CaIn₇Sn (space group Cm, #8) was studied in DFT (r2SCAN), where its light transmittance τ_v of a layer of thickness 10 nm under daylight illumination equals 16 %, its ΔR between polarizations at 633 nm equals 3 points, its avg. imaginary dielectric constant from band-to-band transitions (800–2500 nm) equals 90.2, its average C_abs/V of a small sphere in water (λ = 700–1350 nm) equals 1.7 μm² per μm³ and its average C_abs/V of a small sphere in water (λ = 400–700 nm) equals 7.5 μm² per μm³.

Within DFT (r2SCAN), CaIn (space group Pm-3m) is found to have a light transmittance τ_v of a layer of thickness 10 nm under daylight illumination of 39 % and a ΔR between polarizations at 633 nm of 0 points.